CuSnO$_{2}$, 2D form, uniaxial strain ε$_{xx}$ = -1%, x ∥ shortest lattice vector by PBE+D3(BJ)+U (remark: doubtful) -> DOS near E$_{F}$ (about ±0.2 eV) 0.235 states/eV per atom
AlB2-type ZrB$_{2}$ by PBEsol -> lowest zone-center optical phonon frequency (negative if imaginary) 461.9 1/cm
Sr$_{2}$ZnReO$_{6}$ (space group Fm-3m) by PBEsol -> DOS near E$_{F}$ (about ±0.2 eV) 0.432 states/eV per atom, spin polarization ratio near the Fermi energy 79.15 %, largest local magnetic moment (spin contribution) 0.654 μ_B
BaTaO3 (space group P63/mmc) by SevenNet-l3i5 (machine-learned potential) -> formation energy -2.78 eV/atom
InAuO (space group P4/mmm) by PBEsol -> lowest zone-center optical phonon frequency (negative if imaginary) -43.55 1/cm
HfMoPt8 (space group P-1) by r²SCAN -> DOS near E$_{F}$ (about ±0.2 eV) 0.973 states/eV per atom
trigonal Cd3SSeTe (space group No. 156) by PET-OMat-S (machine-learned potential) -> C44 12.21 GPa, Poisson's ratio from the Hill-averaged bulk and shear moduli 0.346, longitudinal sound velocity v$_{l}$ (polycrystalline) 3.446 km s⁻¹, transverse wave speed c$_{T}$ in a polycrystalline solid 1.671 km s⁻¹, Θ$_{D}$ (elastic) 178.6 K
GaN (space group P63/mmc), at 10 GPa by revPBE -> calculated minimum vertical band gap 1.488 eV [expt.: GaN (hexagonal, P63mc) at ambient pressure: band gap = 3.5 eV (0 K)]